Calculated properties

Ga4HfO8 (space group C2/m)
functional: GGA-PBEsol
energy of formation: -2.34 eV per atom

Ca2CuO3 (space group Immm)
functional: GGA-PBEsol
energy of formation: -2.28 eV per atom

Y2GeSiO7 (space group Cm)
functional: SevenNet-l3i5+D3(BJ) (machine-learned potential)
energy of formation: -2.97 eV per atom

SrAg4SbBi (space group R3m)
functional: GGA-PBEsol
energy of formation: -0.26 eV per atom

wurtzite ZnSe (space group P63mc)
functional: SCAN
remark: doubtful: it includes the strain energy of another functional's geometry
energy of formation: -0.78 eV per atom
measured: ZnSe (F-43m): formation enthalpy -159.1 kJ/mol (298 K)

NbP (space group P-6m2)
functional: r²SCAN
energy of formation: -1.10 eV per atom

RuPd2NiSi4 (space group Pm)
functional: PET-OMat-S (machine-learned potential)
energy of formation: -0.54 eV per atom

La4As3 (space group I-43d)
functional: GGA-PBEsol
energy of formation: -1.35 eV per atom

ordered Ga0.5In0.5N (space group P4/nmm)
functional: AM05
remark: doubtful: it includes the strain energy of another functional's geometry
energy of formation: 0.00 eV per atom

Pb2ZnS2Se (space group P3m1)
functional: GGA-PBE
energy of formation: -0.48 eV per atom

TiVO4 (space group P-421m)
functional: GGA-PBEsol
energy of formation: -2.75 eV per atom

Si3C2Ge (space group Cmc21)
functional: PET-OMAD-S (machine-learned potential)
energy of formation: 0.09 eV per atom

RuMn3Se8 (space group R-3)
functional: r²SCAN
remark: doubtful: it includes the strain energy of another functional's geometry
energy of formation: -0.36 eV per atom

Li2PbIn (space group I4/mmm)
functional: GGA-PBE
energy of formation: -0.27 eV per atom

Zr2Ta5C7 (space group C2/m)
functional: MACE-MPA-0 (machine-learned potential)
energy of formation: -0.75 eV per atom

ordered HfSe0.5Te1.5 (space group Pm)
functional: r2SCAN+rVV10
remark: doubtful: it includes the strain energy of another functional's geometry
energy of formation: -1.11 eV per atom

MnGeO4 (space group Cmmm)
functional: GGA-PBE
energy of formation: -1.65 eV per atom

MoNb4N5 (space group Immm)
functional: GGA-PBEsol
energy of formation: -1.03 eV per atom

ordered Sn2.5Ge0.5C2 (space group Imm2)
functional: r²SCAN
energy of formation: 0.70 eV per atom

LaPdCu4 (space group R3m)
functional: RPBE
remark: doubtful: it includes the strain energy of another functional's geometry
energy of formation: -0.22 eV per atom

Pb3C2Ge (space group P63mc)
functional: LDA
remark: doubtful: it includes the strain energy of another functional's geometry
energy of formation: 1.23 eV per atom

Ge3S2Se (space group P-3m1)
functional: SCAN
remark: doubtful: it includes the strain energy of another functional's geometry
energy of formation: -0.20 eV per atom

MoCrSe6 (space group Fm-3m)
functional: PET-OMat-S (machine-learned potential)
energy of formation: 0.23 eV per atom

In2GaAs2Sb (space group Cm)
functional: r²SCAN
energy of formation: -0.32 eV per atom